* F6PtSc [P-1]: r²SCAN mean Pt spin moment together with the spin it induces in its surroundings 1 μB
* CoGaMnO4 [P4122]: r²SCAN mean Co spin moment together with the spin it induces in its surroundings 2.96 μB, mean Mn spin moment together with the spin it induces in its surroundings 3.95 μB
* AgO6PtSb [P-31c]: r²SCAN mean Ag spin moment together with the spin it induces in its surroundings 1.04 μB
* MgNb4O12V [P1]: r2SCAN+U mean V spin moment together with the spin it induces in its surroundings 3 μB
* AuCrSe2 [R-3m]: r²SCAN mean Cr spin moment together with the spin it induces in its surroundings 3 μB
* Ca6MoO8 [I4/mmm]: r2SCAN+U mean Mo spin moment together with the spin it induces in its surroundings 2 μB
* GeO4Rh [I41md]: r²SCAN mean Rh spin moment together with the spin it induces in its surroundings 0.99 μB
* Cr3InMn2Se8 [R-3m]: r²SCAN mean Mn spin moment together with the spin it induces in its surroundings 5 μB, mean Cr spin moment together with the spin it induces in its surroundings 3 μB
* CoLaSi [P4/nmm]: r²SCAN (remark: With all its spins parallel, the crystal lies 3.3 meV per spin above this order in r2SCAN+rVV10, which is far less than in the model. So its spins don't follow the model, and none of these values can be relied on) mean Co spin moment together with the spin it induces in its surroundings 0.49 μB
* Pd2Pt3Rh2 [C2/m]: r²SCAN mean Rh spin moment together with the spin it induces in its surroundings 0.95 μB, mean Pd spin moment together with the spin it induces in its surroundings 0.37 μB
* O6PdRh2Zn [Cmmm]: r²SCAN mean Rh spin moment together with the spin it induces in its surroundings 0.83 μB
* O2PtRb2 [I4/mmm]: r²SCAN mean Pt spin moment together with the spin it induces in its surroundings 2 μB
* Cl5FOsRb2 [I4mm]: r2SCAN+rVV10 mean Os spin moment together with the spin it induces in its surroundings 2 μB
* EuO6Ra2Te [Fm-3m]: r2SCAN+U mean Eu spin moment together with the spin it induces in its surroundings 6.99 μB
* Li4TaVO6 [C2]: r2SCAN+U mean V spin moment together with the spin it induces in its surroundings 2 μB
* BaCaMnTe3 [Pnma]: r²SCAN mean Mn spin moment together with the spin it induces in its surroundings 4.91 μB
* A-site-ordered perovskite Cu3Fe4O12Tb: r²SCAN mean Fe spin moment together with the spin it induces in its surroundings 4.64 μB
* Co6Nb7 mu phase: r²SCAN mean Co spin moment together with the spin it induces in its surroundings 0.94 μB
* Fe2HfSc [P4/mmm]: r²SCAN mean Fe spin moment together with the spin it induces in its surroundings 1.2 μB
* FeTiNbO6 [P42nm]: r2SCAN+U mean Fe spin moment together with the spin it induces in its surroundings 5 μB
* MnW5 [Cmmm]: r²SCAN mean Mn spin moment together with the spin it induces in its surroundings 2.08 μB
* B2CrF8 [C2/m]: r2SCAN+U+rVV10 mean Cr spin moment together with the spin it induces in its surroundings 4 μB
* As2BaCrO8 [C2/m]: r2SCAN+U mean Cr spin moment together with the spin it induces in its surroundings 2 μB
* CoGeTeO6 [P-31c]: r2SCAN+U mean Co spin moment together with the spin it induces in its surroundings 3 μB